Calculated properties

LiInO2 (R-3m), (11-20) surface, 9.5 Å film | GGA-PBEsol | mean distance to the nearest neighbour: 2.049 Å | distance between the film's outermost nuclei: 7.809 Å | shortest distance between two atoms: 1.895 Å
Sb3AsP3I3, sheet | GGA-PBE | mean distance to the nearest neighbour: 2.680 Å | height between the outermost atoms: 6.385 Å | lattice constant a: 4.044 Å | lattice constant b: 9.556 Å | mean distance from As to its 3 nearest neighbours: 2.485 Å | mean distance from Sb to its 3 nearest neighbours: 2.719 Å
ScVGe4 (F222), (110) surface, 4.3 Å film | GGA-PBEsol | mean distance to the nearest neighbour: 2.571 Å | distance between the film's outermost nuclei: 2.696 Å | shortest distance between two atoms: 2.537 Å
PtNi2 intermetallic (#71), (001) surface, 7.7 Å thin film | GGA-PBEsol | mean distance to the nearest neighbour: 2.483 Å | distance between the film's outermost nuclei: 6.169 Å | shortest distance between two atoms: 2.482 Å
rock-salt PbSe (Fm-3m), (001) surface, 15.6 Å film | r2SCAN meta-GGA | mean distance to the nearest neighbour: 2.951 Å | distance between the film's outermost nuclei: 12.20 Å | shortest distance between two atoms: 2.900 Å
β-GaN(110) surface, 6.4 Å thin film | GGA-PBE | mean distance to the nearest neighbour: 1.906 Å | distance between the film's outermost nuclei: 4.894 Å | shortest distance between two atoms: 1.864 Å
SrCu2N2 (strontium copper nitride) (#10), (110) surface, 10.0 Å thin film | GGA-PBEsol | mean distance to the nearest neighbour: 1.986 Å | distance between the film's outermost nuclei: 7.934 Å | shortest distance between two atoms: 1.788 Å
AgAl3 (C2/m), (100) surface, 9.6 Å film | GGA-PBE | mean distance to the nearest neighbour: 2.788 Å | distance between the film's outermost nuclei: 7.227 Å | shortest distance between two atoms: 2.779 Å
CaF2 (Pnma), (010) surface, 7.3 Å film | GGA-PBE | mean distance to the nearest neighbour: 2.264 Å | distance between the film's outermost nuclei: 6.226 Å | shortest distance between two atoms: 2.255 Å
ThCr2Si2-type BaPd2As2(100) surface, 8.9 Å thin film | GGA-PBEsol | mean distance to the nearest neighbour: 2.625 Å | distance between the film's outermost nuclei: 6.991 Å | shortest distance between two atoms: 2.479 Å
SrAgSeF (P4/nmm), (100) surface, 8.4 Å film | GGA-PBE | mean distance to the nearest neighbour: 2.529 Å | distance between the film's outermost nuclei: 6.487 Å | shortest distance between two atoms: 2.359 Å
TaV4 intermetallic (#12), (110) surface, 12.2 Å thin film | GGA-PBE | mean distance to the nearest neighbour: 2.477 Å | distance between the film's outermost nuclei: 10.87 Å | shortest distance between two atoms: 2.239 Å